1. MgScSi₂ in P4/mmm, same cell size and shape as MgScGe₂: HSE06 lowest optical phonon at the zone centre (negative if imaginary) 132.3 cm⁻¹
2. Cd3AlB8 in P6/mmm: PBEsol energy of formation 0.3 eV per atom
3. Ag4S3O3 in P1: r²SCAN (remark: without LO-TO splitting) top optical phonon 521 cm⁻¹
4. Mg₂CdHg₄S₇ in R3m, ε_biax = +1.5% in the (0001) plane: r2SCAN+D4+SOC calculated band gap 0.5 eV
5. WRuNi₂ in P4/mmm: LAK volume 13 Å³ per atom
6. Y3Hf2ZrP6 in C2/m: vdW-DF-cx (remark: doubtful: it includes the strain energy of another functional's geometry) energy of mixing from YHfP2 and YZrP2 in the R-3m structure -0.27 meV/atom
7. Ni₂SiO₄ in Fd3̄m, (111) plane strained biaxially by +3%, remaining dimensions unchanged: rigid-ion Morse (force field) energy relative to the unstrained cell 23.18 meV/atom, mean in-plane stress, positive in tension 12.07 GPa
8. Li₃NbSe₂Te₂ in Cmm2: MACE-MPA-0 (machine-learned potential) volume 33 Å³ per atom